DFT results

compound; symmetry; method; volume per atom [Å^3/atom]
Li₃PSSe₃; #8; DFT-PBEsol; 21.5